Relaxed structures from a DFT study of the aqueous cleavage of the Y-O bond of Y(OH)2(H2O)-OY(OH)2(H2O) (a cluster model of Y2O3) by water; 3 further explicit waters, hydrolysis

They can include metastable forms and fragments. Learned potentials proposed many of the starting structures.

The products' complex (16 H, 11 O and 2 Y atoms, singlet), relaxed in B3LYP-D4 in a continuum of water:
29
pbc="F F F"
O 0.283 -0.159 -2.134
Y 1.346 -1.253 -0.478
O 3.339 -0.79 -1.209
O -0.218 2.305 -1.479
O -0.635 -1.618 0.839
Y -1.952 1.801 0.108
O -3.496 3.279 0.162
O -0.357 2.324 1.535
O 1.513 0.629 1.017
O 1.105 -3.303 -1.17
O -2.566 0.031 1.276
O 2.445 -2.252 1.512
O -2.238 0.257 -1.711
H 0.549 -0.324 -3.049
H 4.205 -1.05 -0.871
H 0.127 1.408 -1.808
H 0.544 2.774 -1.108
H -3.656 3.992 0.793
H -0.558 2.317 2.481
H 0.778 1.307 1.248
H -2.739 -0.542 -1.485
H 1.776 -3.889 -1.543
H 2.336 1.135 0.954
H -1.414 -0.981 1.039
H -2.727 0.125 2.225
H 2.298 -1.788 2.352
H 2.231 -3.181 1.693
H -1.303 -0.049 -1.969
H -1.017 -2.505 0.779

The reactants' complex (16 H, 11 O and 2 Y atoms, singlet), relaxed in B3LYP-D4 in a continuum of water:
29
pbc="F F F"
O 0.87 2.438 1.689
Y 0.617 2.161 -0.707
O 0.996 4.264 -1.01
O -0.032 1.528 -2.742
O -1.146 0.957 0.038
Y -1.099 -1.309 -0.054
O 0.774 0.213 3.14
O -3.16 -1.773 -0.261
O -0.855 -1.553 2.132
O 2.415 0.887 -0.649
O 1.314 -1.362 -0.012
O -0.64 -0.922 -2.38
O -0.624 -3.639 -0.588
H 0.829 1.613 2.257
H 0.492 5.068 -0.828
H 0.495 1.704 -3.533
H 0.517 0.37 4.06
H 1.695 -1.646 0.832
H -4.033 -2.164 -0.357
H -1.611 -1.741 2.704
H -1.552 1.292 0.851
H 0.112 -0.475 2.785
H -1.334 -1.185 -3.002
H 1.636 2.943 2.002
H 1.802 -0.498 -0.266
H -0.399 0.058 -2.603
H 2.974 0.786 -1.432
H 0.231 -3.863 -0.991
H -1.286 -4.155 -1.075
